Task: estimate the scalar-relativistic r2SCAN result for a single gas-phase pair of neutral Be and Sc atoms (beryllium projectile, scandium target at rest, energies in the laboratory system, classical scattering by the repulsive branch of the lowest state identified) (remark: not checked against measurements).
Answer: S$_n$(E = 120 eV) 61.9 eV Å², S$_n$(E = 360 eV) 91.7 eV Å², S$_n$(E = 1200 eV) 119 eV Å² and S$_n$(E = 3601 eV) 132 eV Å²

Q: What does r2SCAN+rVV10 give for sphalerite-structure GaN:(Zn,Zr) with 25 at.% Zn and 25 at.% Zr relative to all cations (stress-free, Ga$_{24}$Zn$_{12}$Zr$_{12}$N$_{48}$ SQS supercell, one configuration) (remark: not checked against measurements)?
A: The a is 4.635 Å.

Q: What does optB86b-vdW give for bilayer α-In$_2$Se$_3$ with oppositely polarized layers (tetrahedral sides inward) sliding from AcBbA BcCaB into AcBbA CaAbC registry (biaxial strain of -2%, stacking sequence read from the bottom up, capital letters denote anions) (remark: not checked against measurements; a layer's own planes slip at some shifts, so it may keep its form only by symmetry; sensitive to the choice of valence shells)?
A: The shear DW energy (FK model) is 0.597 eV/nm, the tensile domain-wall energy per unit length in the FK model is 1.132 eV/nm and the width of a tensile domain wall in the Frenkel–Kontorova model is 6.76 nm.

Task: estimate the transition-state theory with Eckart tunneling on PBE0-D3(BJ)//ωB97X-D3(BJ) result for SiBr$_4$ + SiH$_2$Cl$_2$ → SiBr$_3$Cl + SiH$_2$BrCl (gas-phase ligand exchange) (remark: not checked against measurements).
Answer: base-10 logarithm of the limiting high-pressure rate constant k$_∞$ in cm³ molecule⁻¹ s⁻¹ at 100 °C -38.3, base-10 logarithm of the limiting high-pressure rate constant k$_∞$ in cm³ molecule⁻¹ s⁻¹ at 200 °C -33.2, base-10 logarithm of the limiting high-pressure rate constant k$_∞$ in cm³ molecule⁻¹ s⁻¹ at 300 °C -29.9 and base-10 logarithm of the limiting high-pressure rate constant k$_∞$ in cm³ molecule⁻¹ s⁻¹ at 400 °C -27.5

Task: estimate the HSE06 on r2SCAN+rVV10 geometries result for vacancy-compensated Ca-doped Hf$_{0.5}$Zr$_{0.5}$O$_2$ (monoclinic, P21/c) with 3.12% Ca on cation sites and 1.56% vacancies on O sites (epitaxially strained to the (111) plane of the polar phase at 0% biaxial strain, in its own lowest-energy orientation, single Zr$_{16}$Hf$_{15}$CaO$_{63}$ SQS) (remark: not checked against measurements; the monoclinic phase is strongly distorted).
Answer: HOMO offset relative to the polar Pca2_1 film, with levels aligned at the anions -0.09 eV and anion-aligned conduction band edge, with the polar Pca21 film's conduction band edge as zero 0.17 eV

Q: What does RPBE on r2SCAN geometries give for W on Al's site at the antiphase boundary on (110) in IrAl [No. 221] (R = 1/2[1$\bar{1}$1], after in-plane sliding away from the ideal structure) (remark: not checked against measurements; the reference site may not be converged)?
A: The segregation energy at the site closest to the fault plane (negative = bound) is -1.597 eV.

Q: What does scalar-relativistic r2SCAN give for an isolated pair of neutral Co and Ta atoms (lowest electronic state found, classical scattering by the repulsive part of the potential, Co striking Ta at rest, by laboratory energy) (remark: not checked against measurements)?
A: The S$_n$(E = 133 eV) is 189 eV Å², the S$_n$(E = 398 eV) is 380 eV Å², the S$_n$(E = 1326 eV) is 753 eV Å² and the S$_n$(E = 3977 eV) is 1270 eV Å².

Task: estimate the HSE06 + Boltzmann transport with a constant mean free path result for PdAl2 [Fm-3m] (r2SCAN structure) (remark: the same calculation in r2SCAN missed its lab check).
Answer: 295 K Hall concentration (unsigned, from the mean Hall coefficient) 11.8 ×10²² cm⁻³ and Hall-effect mobility at 295 K per nm of carrier mean free path 0.676 cm²/Vs

Task: estimate the HSE06 on r2SCAN+rVV10 geometries result for a 5-layer stack of WSe2 in AbA BcB CbC BcB CbC stacking (sites lettered from the bottom, anions in capitals) (remark: not checked against measurements).
Answer: calculated band gap 1.61 eV

Task: estimate the r2SCAN ΔSCF on HSE06 geometries result for a Ga atom (bonded to 5 O at 1.88 to 2.08 Å; 0.4 Å into the β-Ga2O3 from the interface) in a stack of amorphous Al$_2$O$_3$ film on a β-Ga$_2$O$_3$($\bar{2}$01) substrate (remark: atoms' shifts narrowly missed their lab check; one small model of the interface; the glass has partly ordered).
Answer: Ga 2p core-electron binding energy (CEBE) minus its mean inside the β-Ga$_2$O$_3$ -0.02 eV

Task: estimate the LAK on r2SCAN geometries result for an O atom (bonded to 1 In, 1 Ga and 1 Zn; 2.15 Å from the defect) at an O vacancy (charge +2; the missing O was bonded to 3 Ga; nearest metals Ga at 1.7 Å, Ga at 1.9 Å, Zn at 3.1 Å, Zn at 3.3 Å and Ga at 3.4 Å) in amorphous mixed oxide of indium, gallium and zinc in the atomic proportions 1:3:2 (remark: such values missed their lab check; a learned potential made the glass; includes a lasting rearrangement of the glass; the sign means little, as η is near 1).
Answer: ¹⁷O NMR quadrupolar coupling parameter C_Q 4.82 MHz

Task: estimate the HSE06 hybrid DFT result for an interstitial W atom in alpha-GeSe (remark: this charge state isn't settled).
Answer: closest tungsten–germanium distance, charge state +3 2.55 Å, closest tungsten–selenium distance, charge state +2 2.49 Å, closest tungsten–germanium distance, charge state +1 2.52 Å, closest tungsten–selenium distance, charge state -3 2.51 Å and closest tungsten–germanium distance, charge state -4 2.51 Å

Q: What does r2SCAN with HSE06 band edges give for a Ni substitutional on Si in 3C-SiC [No. 216] (remark: less sure for a partly filled d or f shell; this method missed its lab check)?
A: The transition level ε(2+/1+) measured from the VBM is 0.47 eV, the transition level ε(2+/1+) measured down from the CBM is 1.76 eV, the transition level ε(1+/0) measured from the VBM is 0.90 eV, the transition level ε(1+/0) measured down from the CBM is 1.33 eV, the transition level ε(0/1-) measured from the VBM is 1.35 eV and the transition level ε(0/1-) measured down from the CBM is 0.88 eV.

Q: What does ωB97M-V/SMD//B3LYP-D4 give for the second transition state in the aqueous cleavage of the Si-O bond of Si(OH)2F-OSiH3 (a cluster model of SiO2) by water (helped by HF) (3 further explicit waters, etchant at 1 mol/L, associative path; at this point: H transfer)?
A: The WBI of the Si–O bond to the leaving group is 0.43, the IAO atomic charge at the Si centre is 1.92 e and the IAO atomic charge on the departing O atom is -0.89 e.

Q: What does RPBE//rev-vdW-DF2 give for CH$_3$-covered Si-terminated IrSi(011) (cell axes b < a < c) (A = 1.57 nm²) (remark: not checked against measurements)?
A: The mean adsorption energy (per adsorbate, negative for favorable adsorption) at a surface density of 0.6 nm⁻² is -2.30 eV, the mean adsorption energy (per adsorbate, negative for favorable adsorption) at a surface density of 2.5 nm⁻² is -2.31 eV, the mean adsorption energy (per adsorbate, negative for favorable adsorption) at a surface density of 5.1 nm⁻² is -2.25 eV, the mean adsorption energy (per adsorbate, negative for favorable adsorption) at a surface density of 6.4 nm⁻² is -2.01 eV, the mean adsorption energy (per adsorbate, negative for favorable adsorption) at a surface density of 7.6 nm⁻² is -1.81 eV and the mean adsorption energy (per adsorbate, negative for favorable adsorption) at a surface density of 8.9 nm⁻² is -1.63 eV.

Q: What does r2SCAN+rVV10 give for the reaction Si-C + H2O → Si-OH + H-C of one molecule with one Si-C bond in amorphous SiCN:H with a hydrogen content of 39 at.% (simulation cell Si$_{36}$N$_{22}$C$_{28}$H$_{54}$) (at one 1.91 Å bond picked for a low transition state, with the attacked Si bonded to 1 N and 3 C, and the leaving C to 4 Si at angles of 99°, 102° and 108° to the bond, with the molecule beside it, before it reacts) (remark: the glass is a bond-switching model)?
A: The net atomic charge on the attacked Si (Bader) is 2.84 e, the partial charge (Bader) on the leaving C is -2.75 e, the net Bader charge on the reacting molecule's O is -1.24 e and the partial charge (Bader) on the transferred H is 0.61 e.

Q: What does HSE06-D3(BJ)//r2SCAN+rVV10 give for the reaction Mo(C6H6)2 → Mo(C6H6)* + C6H6 on amorphous SiO$_2$ surface with an OH density of 4.1 nm⁻² (supercell area of 1.45 nm²) (remark: r2SCAN+rVV10 missed its lab check on barriers; a lower path may exist; a structure isn't fully relaxed; one patch of a glass that a learned potential made; the products lie above the transition state; the slab has a lower form)?
A: The ΔE$_{TS}$ (vs. separated reactants) is 0.67 eV.

Task: estimate the optB88-vdW//rev-vdW-DF2 result for cyclo[CH$_2$CH$_2$CHCHCH$_2$CHCHCH]_ad + O_ad → cyclo[CCH$_2$CH$_2$CHCHCH$_2$CHCH]_ad + OH_ad on the (211) surface of Rh (remark: not checked against measurements).
Answer: reaction energy E$_{rxn}$, non-interacting separate adsorbates -0.28 eV

Task: estimate the r2SCAN+rVV10 result for one CO2 molecule in amorphous Si$_{44}$N$_{62}$H$_{26}$ (a model of SiN:H at 20 at.% H concentration) (lowest-energy interstitial site of one cell, centre 2.26 Å from the nearest pristine host atom, shortest contact with the host O···H 2.23 Å) (remark: not checked against measurements; the glass is a bond-switching model; for the intact gas, which may also react with the glass).
Answer: insertion energy (from the gas phase, negative when bound) -0.66 eV and solution-energy zero-point correction ΔE$_{ZPE}$ 0.02 eV

Task: estimate the scalar-relativistic r2SCAN result for a single gas-phase pair of neutral Cl and Pd atoms (lowest electronic state found, relative to the separated-atom limit) (remark: not checked against measurements).
Answer: interaction energy at a separation of 0.25 Å 8337.4 eV, interaction energy at a separation of 0.3 Å 5541.8 eV, interaction energy at a separation of 0.35 Å 3836.4 eV, interaction energy at a separation of 0.4 Å 2671.8 eV, interaction energy at a separation of 0.45 Å 1915.3 eV and interaction energy at a separation of 0.5 Å 1410.9 eV

Q: What does scalar-relativistic r2SCAN give for a single gas-phase pair of neutral Ca and Os atoms (lowest of the calculated electronic states)?
A: The ε$_{HOMO}$(R = 1.3 Å) is -4.75 eV, the ε$_{HOMO}$(R = 1.4 Å) is -4.00 eV, the ε$_{HOMO}$(R = 1.5 Å) is -3.46 eV, the ε$_{HOMO}$(R = 1.6 Å) is -3.08 eV, the ε$_{HOMO}$(R = 1.8 Å) is -3.87 eV and the ε$_{HOMO}$(R = 2 Å) is -3.38 eV.

Q: What does transition-state theory on rev-vdW-DF2//r2SCAN+rVV10 give for the reaction O-H* + Hf(NMe2)4 → O-Hf(NMe2)3* + HNMe2 (Hf(NMe2)4 = tetrakis(dimethylamido)hafnium) on surface-hydroxylated ($\bar{1}$11)-oriented monoclinic HfO$_2$ carrying 2.3 terminally bound and 2.3 bridged OH per nm² (1.31 nm² supercell, gas pressure 10 Pa) (remark: this method missed its lab check on sticking probabilities)?
A: The activation energy for reaction out of the adsorbed state from the Arrhenius equation at 250 °C is 0.22 eV, the log k (base 10, k in s⁻¹) for the surface reaction from the adsorbed state at 250 °C is 10.6, the log10(k_−1/s⁻¹) for the reverse step at 250 °C is 10.8 and the log10 γ (γ = reaction probability per collision) at 250 °C is 0.0.

Q: What does r2SCAN-D4/SMD//B3LYP-D4 give for the aqueous cleavage of the Si-O bond of SiF3-OPO(OH)2 (a cluster model of phosphosilicate glass) by HF2⁻ (3 further explicit waters, etchant at 1 mol/L, associative path) (remark: this method missed its lab check)?
A: The Gibbs free energy of the third intermediate (adduct) relative to the separated reactants at 25 °C is -91.9 kJ mol⁻¹, the Gibbs free energy of TS4 (Si–O cleavage and H transfer) relative to the separated reactants at 25 °C is -60.0 kJ mol⁻¹, the G(INT4, adduct) − G(separated reactants) at 25 °C is -83.8 kJ mol⁻¹, the Gibbs energy of the fifth transition state relative to the separated reactants (Si-F forms and H transfer, 25 °C) is -56.1 kJ/mol, the G(fifth intermediate, adduct) − G(separated reactants) at 25 °C is -113.2 kJ mol⁻¹ and the TS6 Gibbs energy vs. free reactants (Si-O bond rupture, 25 °C) is -85.6 kJ mol⁻¹.

Task: estimate the r2SCAN-D4//ωB97X-D3(BJ) result for gaseous GaMe2(O2CH) (name: (formato)dimethylgallium) (remark: not checked against measurements).
Answer: vertical ionization energy 9.84 eV, IP_ad 9.01 eV, EA_ad (rearranged anion structure) 0.13 eV and vertical detachment energy (VDE) of the structurally rearranged anion 1.86 eV

Task: estimate the r2SCAN meta-GGA result for a Si dangling bond (backed by three N) near the interface of Si3N4 on the polar faces of Al0.25Ga0.75N (1.0 Å into the amorphous Si3N4 from interface 2, the N face, (000-1), of Al0.25Ga0.75N against Si3N4, total charge 0, reaction: Si• + H2 → Si-H + H) (remark: one path at one site in one model; not checked against measurements).
Answer: activation energy of the forward reaction 0.57 eV

Task: estimate the ωB97M-V//ωB97X-D3(BJ) result for the gas-phase dissociation Ir(thd)(CO)2⁻ → Ir(thd)(CO)⁻ + CO (thd: 2,2,6,6-tetramethyl-3,5-heptanedionato) (remark: not checked against measurements).
Answer: D(0 K) 1.79 eV

Q: What does r2SCAN meta-GGA give for Al on Ge's site in α-quartz GeO2 [P3121] (in its lowest form at each charge) (remark: not checked against measurements)?
A: The lowest eigenvalue of the elastic dipole tensor in charge state -1, with the Fermi level at the VBM (positive for lattice expansion) is -0.7 eV, the middle principal elastic dipole moment at charge -1, Fermi level at VBM (sign convention: positive expands the crystal) is 0.6 eV and the elastic dipole tensor, max. principal value (q = -1, E$_F$ at VBM, > 0 for expansion) is 1.7 eV.

Q: What does harmonic transition-state theory on rev-vdW-DF2 give for the reaction W(CH3C(CH2)(CH3)N)((CH3)3CN)* → W((CH3)3CN)* + CH3C(CH2)(CH3)N* on Si-terminated tetragonal WSi2(112) (remark: this method missed its lab check on barriers; the saddle has no imaginary mode on a rigid slab)?
A: The log10 of the forward rate constant in s⁻¹ at 200 °C is -5.0, the log10 of the forward rate constant in s⁻¹ at 300 °C is -1.9, the log10 of the forward rate constant in s⁻¹ at 400 °C is 0.3 and the log10 of the backward rate constant in site⁻¹ s⁻¹ at 300 °C and unit coverages is -0.4.

Q: What does one-shot HSE06 on r2SCAN+rVV10 orbitals and geometries give for an unsupported 4-cation-layer (111) slab cleaved from ferroelectric o-Hf$_{0.5}$Zr$_{0.5}$O$_2$ (Pca21) (c-axis polarization, alternating hafnium and zirconium planes, uncovered surfaces) (remark: this method missed its lab check; the k-mesh can miss a band edge)?
A: The ionisation energy I from bulk E$_v$ at the surface with positive bound charge is 7.30 eV and the bulk-referenced IP on the negative side of the polarization is 8.80 eV.

Task: estimate the RPBE on r2SCAN geometries result for Ta monovacancy in a-Ta$_{40}$W$_{35}$Si$_{25}$ (avg. over sites) (remark: not checked against measurements; a learned potential made the glass; only 2 sites gave a value; sites were chosen for an easy hop of the host's atom).
Answer: barrier for a nearby tantalum atom to jump into the vacant site 0.83 eV

Task: estimate the a collision-limit estimate on ωB97M-V//PBE0-D3(BJ) result for the gas-phase reaction ZnCl2(AsH3) → ZnCl2 + AsH3 (remark: not checked against measurements).
Answer: upper-bound log10 k(p→∞) at 200 °C, with k in s⁻¹ 12.1, upper-bound log10 k(p→∞) at 300 °C, with k in s⁻¹ 12.6 and upper-bound log10 k(p→∞) at 400 °C, with k in s⁻¹ 13.0

Q: What does ωB97M-V//r2SCAN+rVV10 give for the reaction In(HCOO)* + 2 F* → In vacancy + InF2(HCOO)(g) at a top In atom (originally bonded to 3 O and 3 F) on fluorinated (111)-oriented slab of bixbyite In$_2$O$_3$ with 3.4 × 10¹⁴ fluorine atoms per cm² (cell area 1.78 nm²) (remark: not checked against measurements; a state may be metastable)?
A: The energy to desorb the etch product is 6.17 eV.